First-principles data

Calculations on Y<sub>2</sub>Ru<sub>3</sub>PtSi<sub>4</sub> (space group P-4m2) with DFT (r2SCAN) (remark: metallic, and in good metals electrons carry most of the heat) yield a Pugh's ductility index (B/G) of 1.72, a speed of sound (longitudinal) of 6.09 km s⁻¹, a sound velocity v<sub>T</sub> (shear mode) of 3.48 km s⁻¹, an average sound velocity of 3.87 km s⁻¹, a Debye temperature of 452 K and a κ<sub>min</sub> of 1.1 W/mK.

Calculations on antiperovskite Ba3SnO (space group Pm-3m) with r2SCAN+rVV10 yield a 450 nm reflectance of 32 %, a 550 nm reflectance of 39 %, a 633 nm reflectance of 40 % and a 650 nm reflectance of 39 %.